Computed values

Within DFT-PBE, AgInAu2Sn [P3m1, no. 156] ((10-10) in-plane biaxial strain of +2.4%) is found to have an electronic density of states near the Fermi level (within about 0.2 eV) of 0.363 states/eV per atom and an avg. in-plane stress (+ = tension) of 0.690 GPa.
In experiments on unstrained ZrO2 (monoclinic, P21/c), the density is 5.65 g/cm³. anatase-type ZrO2 [I41/amd] (+2% biaxial strain in the (001) plane) was studied in DFT-PBEsol, where its a equals 4.081 angstrom, its lattice constant c equals 10.40 angstrom, its crystal density equals 4.725 g cm⁻³, its average nearest-neighbour interatomic distance equals 2.095 angstrom, its minimum first-shell coordination distance d_min of Zr equals 2.095 angstrom and its maximum distance from Zr to its first-shell neighbors equals 2.128 angstrom.
Within PET-OMat-S (machine-learned potential), ordered NiSi0.25Ge0.75 [R3, no. 146] is found to have an E_f of -0.2 eV atom⁻¹.
Within WC, MnFeCo3Ni3 [P-4m2, no. 115] is found to have a net magnetization of 1.4 μB per atom.
Mn2PBr [P3m1, no. 156] (constrained to the Mn2PI lattice) was studied in DFT (LDA), where its net magnetization equals 0.1 μB per atom.
Within DFT-PBEsol, Sr2Zn4TlIn [R-3m, no. 166] is found to have a crystal density of 7.079 g cm⁻³, an average nearest-neighbour interatomic distance of 3.038 angstrom, an a of 5.004 angstrom, a lattice constant c of 24.53 angstrom and an average distance from the Zn site to its first coordination shell of 3.189 angstrom.
ordered Hf0.6Ti0.4N [R-3m, no. 166] ((0001) in-plane biaxial strain of -1.5%) was studied in DFT-PBEsol, where its calculated bandgap equals 0.0 eV.
KLiTa2S6 [R3, no. 146] was studied in DFT-PBEsol, where its mh* (harmonic average over directions) equals 0.973 m_e.